DFT (PBEsol) gives Mn5 Nb1 V4 (No. 123) a bulk modulus of 256 GPa.
DFT (PBEsol) predicts that Al3 Co3 Cu2 Ta1 (No. 38) has a volume of 12.7 Å³ per atom.
HSE06 hybrid DFT gives Ba incorporated on the Fr sublattice (Ba_Fr) in F3 Fr1 K2 (No. 164) (1 out of 9) (remark: doubtful: the k-mesh, or the interpolation on it, may be too coarse) a calculated widest gap near the Fermi level of 6.654 eV and a net spin moment of the cell of 1 μB.
r2SCAN+SOC gives Sc substituting for Zr in Hf3Zr2Ge3 (P63/mcm) (1 in 8) a density of states within about 0.4 eV of the Fermi level of 0.485 states/eV per atom.
LAK gives Ca2 O5 W1 (No. 5) (remark: doubtful: it includes the strain energy of another functional's geometry) an energy of formation of -2.98 eV per atom.
PET-OMat-S (machine-learned potential) predicts that K2 Se4 Tl1 V1 (No. 121) has an energy of formation of -0.89 eV per atom.
HSE06 hybrid DFT gives a (101) slab of La4 Sc1 (No. 139) (7.2 Å slab) a calculated band gap of 0.00 eV.
r2SCAN meta-GGA gives Ba5 S6 Sn1 (No. 12) a volume of 31.8 Å³ per atom.
MACE-MPA-0 (machine-learned potential) predicts that Ga incorporated on the Al sublattice (Ga_Al) (site 3 of 3) in Al5 Co6 Fe1 (No. 12) (1 out of 15) has a substitution energy of 0.60 eV.
DFT-LDA predicts that a sheet of Mo4Se7S (R3m) (2 layers) (remark: doubtful) has an electron affinity of 3.93 eV.
r2SCAN+D3(BJ) gives Hg incorporated on the Ga sublattice (Hg_Ga) in Ga1 In1 Se3 (No. 12) (1 out of 6) a lattice constant a of 13.10 Å, a lattice constant b of 3.883 Å, a lattice constant c of 10.44 Å, a mean distance from the doped site to its 4 nearest neighbours of 2.701 Å and a change in volume per atom of -0.107 %.
HSE06 hybrid DFT gives a (100) slab of In1 Pd7 Sb2 (No. 139) (8.0 Å slab) a work function of 4.45 eV.